Calculated properties

Task: estimate the transition-state theory on r2SCAN+rVV10 result for MoCl5 adsorbed on a full inhibitor layer of aniline (bound by aniline → C6H6N* + H*; 1.7 per nm²), less one molecule per cell, on unpassivated a-HfO₂ slab without adsorbates (1.19 nm² slab cell, gas phase at 10 Pa) (remark: not checked against measurements; one patch of a glass that a learned potential made; the reference layer relaxed to a lower form; with estimated vibrations).
Answer: log10 of the fractional coverage of physisorbed or chemisorbed intact molecules in equilibrium with the gas at 400 °C, not counting reactions 0.0

Q: What does transition-state theory on rev-vdW-DF2//r2SCAN+rVV10 give for (2,4-dimethylpentadienyl)(ethylcyclopentadienyl)ruthenium adsorbed on a full inhibitor layer of pyridine (bound by pyridine → pyridine*; 2.5 per nm²), less one molecule per cell, on bare Ru(0001) surface (1.57 nm² slab cell, gas phase at 10 Pa) (remark: not checked against measurements; with estimated vibrations)?
A: The log10 of the fractional coverage of physisorbed or chemisorbed intact molecules in equilibrium with the gas at 250 °C, not counting reactions is -2.9.

Q: What does transition-state theory on rev-vdW-DF2//r2SCAN+rVV10 give for tricarbonyl(trimethylenemethane)ruthenium adsorbed on a full inhibitor layer of butanal (bound by butanal → C4H7O* + ½ H2; 5.9 per nm²) on bare Mo(110) surface (1.54 nm² slab cell, gas phase at 10 Pa) (remark: not checked against measurements; with estimated vibrations)?
A: The log10 of the fractional coverage of physisorbed or chemisorbed intact molecules in equilibrium with the gas at 250 °C, not counting reactions is -10.9.

Task: estimate the transition-state theory on optB88-vdW//r2SCAN+rVV10 result for bis(cyclopentadienyl)dimethylhafnium adsorbed on monoclinic ZrO₂(-111), hydroxylated (4.5 bridging OH per nm²) (1.33 nm² slab cell, gas phase at 10 Pa) (remark: not checked against measurements; includes a rearrangement of the surface).
Answer: log10 of the fractional coverage of physisorbed or chemisorbed intact molecules in equilibrium with the gas at 250 °C, not counting reactions -4.2

Q: What does transition-state theory on rev-vdW-DF2//r2SCAN+rVV10 give for (cyclopentadienyl)trimethoxohafnium adsorbed on a full inhibitor layer of acetic acid (bound by AcOH + OH* → C2H3O2* + H2O; 3.4 per nm²) on amorphous SiO₂ surface with an OH density of 4.1 nm⁻² (1.45 nm² slab cell, gas phase at 10 Pa) (remark: not checked against measurements; one patch of a glass that a learned potential made; the slab has a lower form; with estimated vibrations)?
A: The log10 of the fractional coverage of physisorbed or chemisorbed intact molecules in equilibrium with the gas at 250 °C, not counting reactions is -13.5.

Q: What does transition-state theory on optB88-vdW//r2SCAN+rVV10 give for bis(tert-butylimido)bis(dimethylamido)molybdenum adsorbed on a full inhibitor layer of butanethiol (bound by BuSH → C4H9S* + ½ H2; 5.6 per nm²), less one molecule per cell, on TiN (100), bare (1.78 nm² slab cell, gas phase at 10 Pa) (remark: not checked against measurements; its electronic state is in doubt; the reference layer relaxed to a lower form; with estimated vibrations)?
A: The log10 of the fractional coverage of physisorbed or chemisorbed intact molecules in equilibrium with the gas at 250 °C, not counting reactions is -7.2.

Q: What does transition-state theory on rev-vdW-DF2//r2SCAN+rVV10 give for tetrakis(dimethylamido)zirconium adsorbed on a full inhibitor layer of acetylacetone (enol) (bound by Hacac → C5H7O2* + ½ H2; 2.7 per nm²) on bare Cu(111) (1.48 nm² cell, gas at 10 Pa) (remark: not checked against measurements; with estimated vibrations)?
A: The log10 of the fractional coverage of physisorbed or chemisorbed intact molecules in equilibrium with the gas at 250 °C, not counting reactions is -10.0.

Q: What does transition-state theory on optB88-vdW//r2SCAN+rVV10 give for tetrakis(dimethylamido)hafnium adsorbed on a full inhibitor layer of dichlorodimethylsilane (bound by SiMe2Cl2 + H* → SiC2H6Cl* + HCl; 2.6 per nm²) on amorphous Si₃N₄ with surface densities of 4.3 NH₂ and 4.3 NH per nm² (1.16 nm² slab cell, gas phase at 10 Pa) (remark: not checked against measurements; one patch of a glass that a learned potential made; the slab has a lower form; with estimated vibrations)?
A: The log10 of the fractional coverage of physisorbed or chemisorbed intact molecules in equilibrium with the gas at 250 °C, not counting reactions is -6.2.

Task: estimate the transition-state theory on rev-vdW-DF2//r2SCAN+rVV10 result for tetrakis(dimethylamido)molybdenum adsorbed on bare W(110) (1.13 nm² cell, gas at 10 Pa) (remark: this method missed its lab check on desorption; a lower, reacted state exists; the adsorbed molecule has a nearly broken bond).
Answer: log10 of the fractional coverage of physisorbed or chemisorbed intact molecules in equilibrium with the gas at 250 °C, not counting reactions 0.0

Task: estimate the transition-state theory on r2SCAN+rVV10 result for tricarbonyl(trimethylenemethane)ruthenium adsorbed on a full inhibitor layer of butanethiol (bound by BuSH → C4H9S* + ½ H2; 5.4 per nm²) on bare Pt(111) surface (1.67 nm² slab cell, gas phase at 10 Pa) (remark: not checked against measurements; with estimated vibrations).
Answer: log10 of the fractional coverage of physisorbed or chemisorbed intact molecules in equilibrium with the gas at 250 °C, not counting reactions -10.3

Task: estimate the transition-state theory on rev-vdW-DF2//r2SCAN+rVV10 result for RuO4 adsorbed on bare C54-TiSi2(001) (1.57 nm² cell, gas at 10 Pa) (remark: not checked against measurements; includes a rearrangement of the surface; the adsorbed molecule has a nearly broken bond; the slab has a lower form).
Answer: log10 of the fractional coverage of physisorbed or chemisorbed intact molecules in equilibrium with the gas at 250 °C, not counting reactions 0.0

Task: estimate the transition-state theory on HSE06-D3(BJ)//r2SCAN+rVV10 result for MoO2Cl2 adsorbed on a full inhibitor layer of (dimethylamino)trimethylsilane (bound by SiMe3(NMe2) + H* → SiC3H9* + C2H7N; 3.9 per nm²) on amorphous Ta₂O₅ surface with an OH density of 4.7 nm⁻² (1.27 nm² slab cell, gas phase at 10 Pa) (remark: not checked against measurements; one patch of a glass that a learned potential made; the slab has a lower form; with estimated vibrations).
Answer: log10 of the fractional coverage of physisorbed or chemisorbed intact molecules in equilibrium with the gas at 400 °C, not counting reactions -9.3

Task: estimate the transition-state theory on optB88-vdW//r2SCAN+rVV10 result for H2 adsorbed on a full inhibitor layer of butanethiol (bound by BuSH + OH* → C4H9S* + H2O; 2.7 per nm²) on amorphous TiO2 with 4.1 OH per nm² (1.46 nm² cell, gas at 10 Pa) (remark: r2SCAN+rVV10 missed its lab check on layers' densities and losses; one patch of a glass that a learned potential made).
Answer: log10 of the fractional coverage of physisorbed or chemisorbed intact molecules in equilibrium with the gas at 250 °C, not counting reactions -7.0

Q: What does transition-state theory on HSE06-D3(BJ)//r2SCAN+rVV10 give for GeCl4 adsorbed on bare Si(100) in the p(2×2) buckled-dimer reconstruction (1.18 nm² slab cell, gas phase at 10 Pa) (remark: not checked against measurements; a lower, reacted state exists)?
A: The log10 of the fractional coverage of physisorbed or chemisorbed intact molecules in equilibrium with the gas at 250 °C, not counting reactions is -6.3.

Q: What does transition-state theory on optB88-vdW//r2SCAN+rVV10 give for MoCl5 adsorbed on a full inhibitor layer of methanethiol (bound by MeSH + OH* → CH3S* + H2O; 4.5 per nm²), less one molecule per cell, on amorphous Al2O3 with 7.2 OH per nm² (1.11 nm² cell, gas at 10 Pa) (remark: not checked against measurements; one patch of a glass that a learned potential made; the slab has a lower form; with estimated vibrations)?
A: The log10 of the fractional coverage of physisorbed or chemisorbed intact molecules in equilibrium with the gas at 400 °C, not counting reactions is -2.9.

Task: estimate the transition-state theory on r2SCAN+rVV10 result for tetrakis(tert-butoxo)hafnium adsorbed on AlN(0001) with three NH₂ and one NH₃ per four surface Al atoms (1.00 nm² slab cell, gas phase at 10 Pa) (remark: not checked against measurements; crowded by its periodic images; the polar slab has an unscreened field).
Answer: log10 of the fractional coverage of physisorbed or chemisorbed intact molecules in equilibrium with the gas at 250 °C, not counting reactions -5.3

Q: What does transition-state theory on optB88-vdW//r2SCAN+rVV10 give for tetrakis(dimethylamido)hafnium adsorbed on a full inhibitor layer of acetic acid (bound by AcOH → C2H3O2* + ½ H2; 6.8 per nm²), less one molecule per cell, on bare Co(0001) (1.47 nm² cell, gas at 10 Pa) (remark: not checked against measurements; the inhibitors move aside, over an unknown barrier; with estimated vibrations)?
A: The log10 of the fractional coverage of physisorbed or chemisorbed intact molecules in equilibrium with the gas at 250 °C, not counting reactions is -6.5.